Calculated properties

formula & system & method & remark & result \\
\hline
substitutional Al atom in the top layer of Ru(10$\bar{1}$0) & - & RPBE on rescaled rev-vdW-DF2 geometries & the same calculation in rev-vdW-DF2 missed its lab check on pure metals & substitution energy of Al for Ru relative to bulk Al and bulk Ru -1.70 eV; energy change on moving the impurity to this site from an equivalent site 4.6 Å below the surface -1.04 eV \\
substitutional Mo on the Rh site 0.5 Å below the Si-terminated (011) surface of MnP-type RhSi & indexed with b < a < c & RPBE on rescaled rev-vdW-DF2 geometries & the same calculation in rev-vdW-DF2 missed its lab check on pure metals & substitution energy of Mo for Rh relative to bulk Mo and bulk Rh 2.22 eV; energy change on moving the impurity to this site from an equivalent site 3.3 Å below the surface 0.32 eV \\
single I dopant replacing a host atom 5.2 Å under the Rh(110) surface & - & rev-vdW-DF2 & this method missed its lab check on pure metals & I_Rh defect formation energy with chemical potentials fixed by gas-phase HI minus ½ H$_{2}$ for I and the elemental solid for Rh 2.21 eV \\
substitutional Zr on the Ta site in amorphous Ta$_{2}$N & average over sites & RPBE on r2SCAN geometries & not checked against measurements; a learned potential made the glass & substitution energy relative to bulk Zr and bulk Ta -0.54 eV \\
single P dopant replacing a host atom 4.5 Å under the Ti(0001) surface & - & r2SCAN+rVV10 on rescaled rev-vdW-DF2 geometries & the same calculation in rev-vdW-DF2 missed its lab check on pure metals; magnetic, but relaxed without spin & P-on-Ti defect formation energy E$_{f}$ (chemical potentials: gas-phase PH$_{3}$ − 3/2 H$_{2}$ for P, elemental solid for Ti) -2.30 eV \\
C substituting for one Co atom at a depth of 0.7 Å in Si-terminated CoSi$_{2}$(111) & - & rev-vdW-DF2 & this method missed its lab check on pure metals; the thin clean slab is slightly more stable with its upper planes slid & reaction energy for replacing one Co with C, consuming CH$_{4}$(g) and forming 2 H$_{2}$(g) and ferromagnetic Co(s) 3.92 eV; energy change on moving the impurity to this site from an equivalent site 3.8 Å below the surface -0.28 eV \\
Ge in place of one Si atom in the top plane of the Si-terminated NiSi2(111) surface & - & r2SCAN+rVV10 on rescaled rev-vdW-DF2 geometries & the same calculation in rev-vdW-DF2 missed its lab check on pure metals & substitution energy of Ge for Si relative to bulk Ge and bulk Si -0.08 eV; energy change on moving the impurity to this site from an equivalent site 4.6 Å below the surface -0.61 eV \\
substitutional Sb at a top-layer Al site of the Al/Rh-terminated RhAl(110) surface & - & BEEF-vdW on rescaled rev-vdW-DF2 geometries & the same calculation in rev-vdW-DF2 missed its lab check on pure metals & Sb-on-Al defect formation energy E$_{f}$ (chemical potentials: gas-phase SbH$_{3}$ − 3/2 H$_{2}$ for Sb, elemental solid for Al) -1.40 eV; energy change on moving the impurity to this site from an equivalent site 4.3 Å below the surface -2.83 eV \\
Ti in place of one Co atom 4.0 Å below the ferromagnetic Co(0001) surface & - & RPBE on rescaled rev-vdW-DF2 geometries & the same calculation in rev-vdW-DF2 missed its lab check on pure metals & formation energy of substitutional Ti on the Co site, referenced to solid Ti and ferromagnetic solid Co -0.51 eV \\
Mg in place of one Pd atom in the top plane of the Pd(111) surface & - & r2SCAN+rVV10 on rescaled rev-vdW-DF2 geometries & the same calculation in rev-vdW-DF2 missed its lab check on pure metals & substitution energy of Mg for Pd relative to bulk Mg and bulk Pd -2.19 eV; energy change on moving the impurity to this site from an equivalent site 4.5 Å below the surface -0.02 eV \\
substitutional Sb at the Si site 0.3 Å below the Ni/Si-terminated NiSi(111) surface & indexed with b < a < c & rev-vdW-DF2 & this method missed its lab check on pure metals & Sb-on-Si defect formation energy E$_{f}$ (chemical potentials: gas-phase SbH$_{3}$ − 3/2 H$_{2}$ for Sb, elemental solid for Si) -1.80 eV; energy change on moving the impurity to this site from an equivalent site 4.9 Å below the surface -1.78 eV \\
Ge substituting for one Ta atom at a depth of 3.3 Å in Si-terminated TaSi$_{2}$(10$\bar{1}$2) & - & rev-vdW-DF2 & this method missed its lab check on pure metals; metastable, as a structure with a displaced host atom lies lower & substitution energy of Ge for Ta relative to bulk Ge and bulk Ta 3.92 eV; energy change on moving the impurity to this site from an equivalent site 4.2 Å below the surface -0.36 eV \\
Ir on Zr's site in amorphous Zr41Si11N48 & mean over sites & r2SCAN meta-GGA & not checked against measurements; a learned potential made the glass & substitution energy relative to bulk Ir and bulk Zr 4.08 eV \\
substitutional Al on the Ti site in amorphous Ti$_{47}$N$_{33}$O$_{20}$ & average over sites & PBEsol on r2SCAN geometries & not checked against measurements; a learned potential made the glass & substitution energy relative to bulk Al and bulk Ti 1.86 eV \\
substitutional Zr on the Ta site in amorphous Ru$_{50}$Ta$_{50}$ & average over sites & PBEsol on r2SCAN geometries & not checked against measurements; a learned potential made the glass; only 2 sites gave a value & substitution energy relative to bulk Zr and bulk Ta -0.22 eV \\
W in place of one Ti atom 4.2 Å below the TiN(100) surface & - & RPBE on rescaled rev-vdW-DF2 geometries & the same calculation in rev-vdW-DF2 missed its lab check on pure metals & substitution energy of W for Ti relative to bulk W and bulk Ti 3.49 eV \\
one substitutional copper atom on the molybdenum sublattice 2.3 Å beneath the Mo/Si-terminated (110) facet of tetragonal-phase MoSi$_{2}$ & - & rev-vdW-DF2 & this method missed its lab check on pure metals & substitution energy of Cu for Mo relative to bulk Cu and bulk Mo 2.91 eV; energy change on moving the impurity to this site from an equivalent site 4.6 Å below the surface -0.19 eV \\
silicon substituted for one zirconium atom 4.3 Å beneath the silicon-terminated (021) surface of ZrSi$_{2}$ & axes c < a < b & RPBE on rescaled rev-vdW-DF2 geometries & the same calculation in rev-vdW-DF2 missed its lab check on pure metals & substitution energy of Si for Zr relative to bulk Si and bulk Zr 4.53 eV \\
single W dopant replacing a host atom 5.4 Å under the Cu(100) surface & - & r2SCAN+rVV10 on rescaled rev-vdW-DF2 geometries & the same calculation in rev-vdW-DF2 missed its lab check on pure metals & substitution energy of W for Cu relative to bulk W and bulk Cu 2.21 eV \\
S substituting for one Si atom in the top layer of the Co/Si-terminated CoSi(100) surface & optimized geometry has S off its nominal site & BEEF-vdW on rescaled rev-vdW-DF2 geometries & the same calculation in rev-vdW-DF2 missed its lab check on pure metals; the clean slab may be magnetic & E$_{sub}$ (S from H$_{2}$S(g) − H$_{2}$(g), Si to Si(s)) -0.02 eV \\
Ti_Al defect in the first atomic plane of the Al-terminated (001) facet of θ-CuAl$_{2}$ & - & r2SCAN+rVV10 on rescaled rev-vdW-DF2 geometries & the same calculation in rev-vdW-DF2 missed its lab check on pure metals & substitution energy of Ti for Al relative to bulk Ti and bulk Al 0.16 eV; energy change on moving the impurity to this site from an equivalent site 4.7 Å below the surface 0.57 eV \\
substitutional Si atom in the top layer of Ir(100) & - & RPBE on rescaled rev-vdW-DF2 geometries & the same calculation in rev-vdW-DF2 missed its lab check on pure metals; the real surface reconstructs, unlike this one & substitution energy of Si for Ir relative to bulk Si and bulk Ir -1.10 eV; energy change on moving the impurity to this site from an equivalent site 3.8 Å below the surface -0.90 eV \\
Si-terminated tetragonal WSi$_{2}$(112) surface with one Si atom at 2.5 Å depth replaced by Cu & - & r2SCAN+rVV10 on rescaled rev-vdW-DF2 geometries & the same calculation in rev-vdW-DF2 missed its lab check on pure metals & substitution energy of Cu for Si relative to bulk Cu and bulk Si 1.27 eV; energy change on moving the impurity to this site from an equivalent site 4.4 Å below the surface -0.34 eV \\
one O atom replacing one Si atom 1.9 Å under the Si-terminated (10$\bar{1}$2) face of NbSi$_{2}$ & optimized geometry has O off its nominal site & RPBE on rescaled rev-vdW-DF2 geometries & the same calculation in rev-vdW-DF2 missed its lab check on pure metals; metastable, as a structure with a displaced host atom lies lower & E$_{sub}$ (O from H$_{2}$O(g) − H$_{2}$(g), Si to Si(s)) 1.87 eV; energy change on moving the impurity to this site from an equivalent site 4.1 Å below the surface -1.18 eV \\